Simulation summary

When the homogeneous gas-phase silylation step CuI + SiHCl3 → Cu(SiCl3) + HI is calculated with transition-state theory with Eckart tunneling on ωB97M-V//ωB97X-D3(BJ) (remark: not checked against measurements), the log10 of the high-pressure-limit rate constant (cm³ molecule⁻¹ s⁻¹) at 100 °C is -25.7, the log10 of the high-pressure-limit rate constant (cm³ molecule⁻¹ s⁻¹) at 200 °C is -23.1, the log10 of the high-pressure-limit rate constant (cm³ molecule⁻¹ s⁻¹) at 300 °C is -21.3 and the log10 of the high-pressure-limit rate constant (cm³ molecule⁻¹ s⁻¹) at 400 °C is -20.1. We ran RPBE//rev-vdW-DF2 on AlCl adsorbed on Al-terminated D023-ZrAl3(110) (remark: the same calculation in rev-vdW-DF2 missed its lab check on binding energies; some starts fell apart, so it may be short-lived) and found that its free energy of adsorption with harmonic vibrational contributions at 200 °C and 10 Pa is -0.47 eV, its free energy of adsorption with harmonic vibrational contributions at 300 °C and 10 Pa is -0.24 eV and its free energy of adsorption with harmonic vibrational contributions at 400 °C and 10 Pa is -0.01 eV. We ran rev-vdW-DF2//r²SCAN+rVV10 on the reaction N-H* + N-Si(NH2)3* → (N)2Si(NH2)2* + NH3 (condensation; following N-H* + SiCl4 → N-SiCl3* + HCl and then N-SiCl3* + NH3 → N-SiCl2(NH2)* + HCl and then N-SiCl2(NH2)* + NH3 → N-SiCl(NH2)2* + HCl and then N-SiCl(NH2)2* + NH3 → N-Si(NH2)3* + HCl; the grafted Si is bonded to one NH of the surface) on β-Si3N4(0001) (NH2: 6.0/nm², NH: 6.0/nm²) (cell area 1.50 nm²) (remark: not checked against measurements; the by-product is still bonded) and found that its energy of reaction to the adsorbed products, without desorption is 1.64 eV. When ZB AlN containing 16.7% beryllium and 16.7% germanium (cation basis) (unstressed, disorder represented by a single Al32Be8Ge8N48 quasirandom cell) is calculated with DFT-PBEsol (remark: not checked against measurements), the a lattice parameter is 4.325 Å. When an O atom (of a hydroxyl; neighbours Zn at 2.02 Å (which has 4 O), Zn at 2.10 Å (4 O), Zn at 2.10 Å (4 O); H at 0.968 Å; 0.97 Å from the defect) at an O vacancy holding two H (charge +2; as one H on metal and a hydroxyl; the missing O was bonded to 1 Ga and 3 Zn; nearest metals Ga at 1.8 Å, Zn at 1.9 Å, Zn at 2.5 Å, Ga at 3.2 Å and Zn at 3.2 Å) in amorphous gallium-zinc oxide (1:5 Ga:Zn) is calculated with LAK ΔSCF on r²SCAN geometries (remark: a learned potential made the glass; without the cell's charged background, about 0.2 eV higher per unit of positive charge), the O 1s core-level binding energy shift relative to the O average in the defect-free film is 2.27 eV. When an O atom (neighbours Zn at 1.96 Å (which has 4 O), Zn at 2.01 Å (4 O), Zn at 2.02 Å (4 O), In at 2.13 Å (5 O)) in amorphous indium-zinc oxide (1:2 In:Zn) (undefected host, quenched structure no. 6) is calculated with LAK ΔSCF on r²SCAN geometries (remark: not checked against measurements; a learned potential made the glass), the O 1s core-level binding energy shift relative to the O average in the defect-free film is 0.33 eV. We ran r²SCAN on HSE06 geometries on the Mg–C complex (Mg_Al–C_N) in w-aluminum nitride (charge +1, spin 1/2, about C1 symmetry, nucleus: N with 1 C at 1.59 Å and 3 Al at 1.83 to 1.99 Å, 1.59 Å from the atom with the most spin) (remark: this charge is never the stable one) and found that its ¹⁴N nuclear quadrupole coupling constant is 4.43 MHz and its local spin population from Voronoi analysis is 0.084 electrons. When the Ge–B complex (Ge_Si–B_Si) in 4H-silicon carbide (4H polytype, charge -1, on the Si site with 4 C at 1.89 to 1.90 Å, atom: C with 1 B at 1.74 Å, 2 Si at 1.88 Å and 1 Ge at 1.96 Å, 1.7 Å from the defect) is calculated with PBEsol ΔSCF on r²SCAN geometries (remark: such values missed their lab check), the C 1s core-level shift relative to the same site in the perfect crystal is -0.50 eV and the C 1s BE shift referenced to the mean over C sites in the pristine host is -0.47 eV. When a H interstitial defect (H_i) in zircon (ZrSiO4) (C1-symmetric defect with net charge +1) is calculated with DFT-r2SCAN, the H–O bond length at the defect is 0.996 Å, the H···O distance from the defect H atom to the nearest acceptor it points toward is 1.883 Å and the total magnetic moment (spin contribution) is 0 μ_B. We ran B3LYP-D4/C-PCM on the third transition state in the aqueous cleavage of the Si-H bond of Si(OH)3-H by NH2O⁻ (3 further explicit waters, etchant at 1 mol/L, associative path; at this point: H transfer) and found that its Si-H bond distance (bond to the leaving group) is 3.516 Å and its imaginary frequency (absolute value) is 781 cm^-1. When the reaction Al* + F* + HCOOH(g) → Al(HCOO)* + HF(g) at a top Al atom (originally bonded to 5 F) on α-AlF3(11-20) (1.39 nm² cell) is calculated with ωB97M-V//r²SCAN+rVV10 (remark: not checked against measurements), the reaction energy ΔE for taking up the ligand is -0.93 eV. We ran rev-vdW-DF2 on substitutional Zr at a lattice site 4.5 Å below the stepped Rh(211) surface (remark: this method missed its lab check on pure metals) and found that its E_sub (Zr replacing Rh, solid Zr and Rh as references) is -1.96 eV. When an isolated slab with 8 metal-atom layers built from bulk ferroelectric Pca21 ZrO2 in the (011) orientation (polar axis [001], HCl-covered surfaces (3 HCl/38 Å² each)) is calculated with r²SCAN on r²SCAN+rVV10 geometries (remark: not checked against measurements; it may have no barrier to the lower form; sensitive to the arrangement of H; only metastable), the ΔE_vac (P+ surface minus P− surface) is -0.36 eV. When a single Bi adatom on Ru(0001), with a full layer of H in fcc hollows (unreacted with the surface) is calculated with RPBE (remark: the same calculation in r2SCAN+rVV10 missed its lab check; includes the adatoms' reaction with the surface's H), the adatom binding energy E_b, free-atom reference (positive = bound) is 2.27 eV. When an In atom (bonded to 6 O at 2.08 to 2.35 Å) in amorphous In-Zn oxide (In:Zn = 2:1) (defect-free, quenched sample 6) is calculated with LAK on r²SCAN geometries (remark: such values missed their lab check, which had only other elements; a learned potential made the glass), the nuclear quadrupole interaction constant C_Q(¹¹⁵In) is -208 MHz. When the gas-phase dissociation P(SMe)3⁺ → P(SMe)2 + SMe⁺ (rearranged) is calculated with ωB97M-V//ωB97X-D3(BJ) (remark: not checked against measurements), the 0 K dissociation energy is 2.68 eV. We ran transition-state theory on rev-vdW-DF2//r²SCAN+rVV10 on the reaction GaCl3(g) + H* → GaCl2* + HCl(g) (exchange with a surface group; the molecule's Cl atom bonds to the surface group's H atom, and the rest of the molecule stays on the surface) at a surface P atom on H-covered, 2×2-reconstructed InP(001) surface (one hydrogen atom per dimer, 1.39 nm² surface cell) (remark: not checked against measurements; the products lie above the transition state; the saddle may be that of another motion) and found that its log10 r (r in s⁻¹ per free site), from the gas phase at 1 Torr and 550 °C is 2.1, its log10 r (r in s⁻¹ per free site), from the gas phase at 1 Torr and 700 °C is 2.2, its base-10 logarithm of the rate constant (s⁻¹) at 400 °C, with the adsorbed state as the initial state is 1.2, its base-10 logarithm of the rate constant (s⁻¹) at 550 °C, with the adsorbed state as the initial state is 3.5 and its base-10 logarithm of the rate constant (s⁻¹) at 700 °C, with the adsorbed state as the initial state is 5.0. We ran r²SCAN+rVV10 on the van der Waals bilayer of monolayer GaSe-type InS on polar monolayer α-In2Se3-type Ga2Se3 (GaSe-type InS on the fourfold side of the polar layer, 1×1 on 1×1, polar layer strained, dipole pointing toward it) (remark: not checked against measurements) and found that its binding energy per area between adjacent layers is 15.08 meV/Å^2, its interlayer spacing d (between the facing atomic planes) is 3.110 Å, its V(top vacuum) − V(bottom vacuum) is 1.180 V and its electron transfer from the polar layer to GaSe-type InS is 1.23 ×10¹² cm⁻². We ran BEEF-vdW on rescaled rev-vdW-DF2 geometries on subsurface oxygen occupying an interstitial position in Cu(111) (weakest-bound of 5 O_ads per cell (9.9 nm⁻²) taken to its lowest-energy O_sub site ≤ 2.15 Å deep, the rest remaining O_ads) (remark: the same calculation in rev-vdW-DF2 missed its lab check on pure metals; the layer reconstructs the surface, and other reconstructions may be lower; a host atom moved far off its site; metastable, as a structure with a displaced host atom lies lower; reference state: metastable, as a structure with a displaced host atom lies over 1 eV lower) and found that its E_rel with respect to O_ads is -0.59 eV. We ran r²SCAN ΔSCF on a random atom in amorphous multicomponent oxide with In, Ga and Zn cations in a mole ratio of 2:1:2 (defects: none) (remark: not checked against measurements; a learned potential made the glass) and found that its average O 1s BE shift for the 3 sites with 2 In and 2 Ga nearest neighbors (vs. the O mean in the defect-free film) is 0.24 eV, its avg. ΔBE(O 1s) (5 sites bonded to 2 In + 1 Ga + 1 Zn, vs. mean O BE of the defect-free film) is 0.10 eV, its average O 1s BE shift for the 8 sites with 2 In and 2 Zn nearest neighbors (vs. the O mean in the defect-free film) is -0.09 eV, its average O 1s BE shift for the 7 sites with 3 In and 1 Zn nearest neighbors (vs. the O mean in the defect-free film) is -0.07 eV, its avg. ΔBE(O 1s) (6 sites bonded to 1 In + 1 Ga + 1 Zn, vs. mean O BE of the defect-free film) is -0.15 eV and its avg. ΔBE(O 1s) (3 sites bonded to 1 In + 1 Ga + 2 Zn, vs. mean O BE of the defect-free film) is 0.14 eV. We ran HSE06 ΔSCF on r²SCAN geometries on a Ga atom (neighbours O at 1.80, 1.85, 1.85 and 1.91 Å; nearest metal Zn at 2.85 Å; 2.08 Å from the defect) at an O vacancy (charge +2; the missing O was bonded to 3 Ga and 1 Zn; nearest metals Ga at 2.1 Å, Ga at 2.3 Å, Ga at 2.3 Å, Zn at 2.4 Å and Ga at 3.0 Å) in amorphous multicomponent oxide with In, Ga and Zn cations in a mole ratio of 1:3:2 (remark: not checked against measurements; a learned potential made the glass; without the cell's charged background, about 0.2 eV higher per unit of positive charge) and found that its Ga 2p core-level binding energy shift relative to the Ga average in the defect-free film is 0.73 eV. We ran DFT-PBEsol on Pca2₁ HfO2 with 6.25% Er on cation sites, compensated by vacancies on 1.56% of O sites (coherent with the (111) plane of the polar phase at 0% biaxial strain, in its own most stable orientation, one SQS supercell (Hf30Er2O63)) (remark: not checked against measurements) and found that its ΔE relative to the polar Pca2_1 film is 0.0 meV per formula unit. We ran LAK on r²SCAN geometries on an O atom (bonded to 1 In and 3 Zn; 2.61 Å from the defect) at an O vacancy holding one H (charge -1; as H on metal; the missing O was bonded to 1 In and 2 Zn; nearest metals Zn at 1.2 Å, In at 1.8 Å, Zn at 2.0 Å, Zn at 3.2 Å and Zn at 3.3 Å) in amorphous In-Ga-Zn oxide (In:Ga:Zn = 2:1:3) (remark: such values missed their lab check; a learned potential made the glass; it may ionize in a larger cell; metals trap two of the electrons, and in HSE06 such forms are almost never as stable as charge +1) and found that its ¹⁷O quadrupolar coupling constant C_Q is -2.58 MHz. When a Zn atom (bonded to 4 O; 3.02 Å from the defect) at interstitial H (charge +1; as a hydroxyl; nearest metals Zn at 2.2 Å, Ga at 2.5 Å, Zn at 2.5 Å, Zn at 2.9 Å and Ga at 3.0 Å) in amorphous gallium-zinc oxide (1:2 Ga:Zn) is calculated with DFT-r2SCAN (remark: such values missed their lab check; a learned potential made the glass), the ⁶⁷Zn NMR quadrupolar coupling parameter C_Q is -19.1 MHz and the quadrupolar asymmetry is 0.56. We ran PBEsol on rescaled r²SCAN geometries on a free-standing (111) slab, 3.07 nm thick, of scandium trialuminide (Pm-3m, No. 221) (thickness: 13 atomic layers, top-side adsorbate: ordered F at 3.5 atoms/nm², temperature: 300 K, transport direction: [10-1]) (remark: not checked against measurements) and found that its ballistic conductance divided by width (G_b/W) is 14.4 G₀/nm, its G_ballistic/A is 0.366 ×10¹⁵ S/m², its conductance per unit cross section relative to bulk in the ballistic limit is 0.635, its bulk-normalized conductivity (CRTA, same τ as bulk) is 0.401 and its ballistic conductance relative to the clean film along the same crystal direction is 0.960. When an ordered monolayer of the alkyne C6H10 (R-C≡CH → RCC* + ½ H2, R = butyl) on bare Pt(111) (5 molecules per nm², 1 per cell) is calculated with rev-vdW-DF2 (remark: this kind of calculation missed its lab check; such tilts were far too large), the θ_tilt of the chains (vs surface normal) is 42 deg. When the reaction Hf(CF3COO)2* + 2 F* → Hf vacancy + HfF2(CF3COO)2(g) at a top Hf atom (originally bonded to 6 F; already out on the surface, 6.3 Å from its lattice site) on fluorinated m-HfO2(-111), F areal density 18.3 × 10¹⁴ cm⁻² (on a reconstructed surface, cell area 1.31 nm²) is calculated with ωB97M-V//r²SCAN+rVV10 (remark: not checked against measurements; the surface has many rebuilt forms, and lower ones may exist; the surface is metastable, as it has a lower form), the energy to desorb the etch product is 3.80 eV. When the aqueous equilibrium [Ce(H2PO4)2(H2O)6]⁺ ⇌ [Ce(HPO4)(H2PO4)(H2O)4] + 2 H2O + H⁺ (ligand, in any protonation state: phosphate) is calculated with ωB97M-V/SMD//B3LYP-D4 with 12 explicit outer waters (remark: this method missed its lab check; the method's mean absolute error on like measurements is 1.6 log units), the acid ionization constant (pK_a) at 25 °C is 10.5 and the standard reaction free energy ΔG° at 25 °C is 59.7 kJ/mol. We ran ωB97X-D3(BJ) on the product complex of the gas-phase ligand exchange MoO2(acac)2 + Al(CH3)3 → MoO2(acac)(CH3) + Al(acac)(CH3)2 (singlet; acac: acetylacetonate) and found that its r(Mo–O) of the scissile bond is 4.00 Å, its Mayer bond order for the molybdenum–oxygen bond that undergoes cleavage in the reaction is 0.00, its r(Al–C) of the scissile bond is 5.41 Å, its Mayer bond order for the aluminum–carbon bond that undergoes cleavage in the reaction is 0.00, its Mo–C separation for the bond created by the reaction is 2.13 Å and its Mo-C Mayer bond order (bond formed by the reaction) is 1.09. We ran CCSD(T)//ωB97X-D3(BJ) on the gas-phase ion-pair formation e⁻ + Cr(acac) → Cr⁺ + acac⁻ + e⁻ (acac: acetylacetonato) (remark: not checked against measurements) and found that its thermochemical threshold E_th(0 K) is 7.67 eV. We ran HSE06 on r²SCAN geometries on GaAs (F-43m) with Hg replacing 3.12% of the Ga atoms (6.9×10²⁰ cm⁻³) (non-SOC calculation, ordered array of neutral impurities, host at its undoped r2SCAN lattice constants) (remark: not checked against measurements) and found that its shift of the lowest VBM sublevel (doped − undoped) is -0.683 eV, its spectral weight (SW) of the lowest of the levels split from the top of the valence band is 9 %, its doping-induced shift of the second-lowest VBM-derived level is 0.166 eV and its spectral weight of the second-lowest sublevel of the split valence band edge is 89 %. We ran PBE0-D3(BJ)/SMD//B3LYP-D4 on aq. H2O2 oxidation of Si(GeH3)(SiH3)(OH)-GeH3 (Si-Ge bond, SiGe cluster model) (stepwise oxidation mechanism, 3 additional explicit waters, etchant concentration 1 mol/L) (remark: this method missed its lab check) and found that its relative Gibbs energy of the pre-reactive complex (25 °C, separated reactants as zero) is 13.7 kJ/mol, its G(adduct intermediate) − G(separated reactants) at 25 °C is 73.5 kJ/mol, its G(TS2) − G(separated reactants), Ge–O forms, Si–Ge breaks, O–O breaks, 4 H transfers, 25 °C is 83.5 kJ/mol and its Gibbs free energy change from the separated reactants to the product complex at 25 °C is -412.9 kJ/mol.